DFT results

crystal & space group & method & result \\
\hline
LiHgSnI3 & P2_1/m, monoclinic & r2SCAN+rVV10 & mean Bader basin volume (Li) 4.2 Å³; mean Bader basin volume (Hg) 40.4 Å³; mean Bader basin volume (Sn) 25.1 Å³; mean Bader basin volume (I) 47.9 Å³ \\
Sc2Zn3Ga & Pmm2, orthorhombic & r²SCAN & electrons per atom (filled shells, Ga 4p) 3.0; band centre from the Fermi level (filled shells, Ga 4p) -2.75 eV \\